Calculated properties

orthorhombic TaLaO4 was studied in r²SCAN, where its formation energy from the elements equals -3.52 eV per atom. ZrCaP2 (R-3m, #166) was studied in r2SCAN+SOC, where its formation energy from the elements equals -1.49 eV per atom.